First-principles data

| Formula | Space group | Case | Theory | Remark | Result |
|---|---|---|---|---|---|
| LaAgSb2 | P4/nmm | - | DFT-PBEsol | - | density of states within about 0.2 eV of the Fermi level 0.270 states/eV per atom |
| Mn2CoGe | F-43m, cubic | sheared by +4.5% between the [110] and [001] axes | hybrid DFT (HSE06) | doubtful: the run may have ended in a false, metastable or unconverged electronic or spin state | density of states within about 0.2 eV of the Fermi level 0.159 states/eV per atom; spin polarisation near the Fermi level 70.75 %; largest spin moment on one atom 3.974 μB; energy relative to the unstrained cell 6.193 meV/atom; shear stress 3.279 GPa |
| La2PtAg | P4/mmm, tetragonal | at the lattice parameters of Y2PtAg | DFT-PBEsol | - | density of states within about 0.2 eV of the Fermi level 0.938 states/eV per atom; mean Fermi velocity 4.352 10⁵ m/s; Drude plasma energy (mean over directions) 5.925 eV; Drude plasma energy (in the basal plane) 6.207 eV; Drude plasma energy (along c) 5.317 eV; resistivity times mean free path, ρλ (mean over directions) 7.926 10⁻¹⁶ Ω m² |
| VSiC2 | R3m | on the lattice of MoSiC2 | DFT-PBEsol | - | density of states within about 0.2 eV of the Fermi level 0.583 states/eV per atom; mean Fermi velocity 2.282 10⁵ m/s; Drude plasma energy (mean over directions) 3.055 eV; Drude plasma energy (in the basal plane) 2.936 eV; Drude plasma energy (along c) 3.280 eV; resistivity times mean free path, ρλ (mean over directions) 14.36 10⁻¹⁶ Ω m² |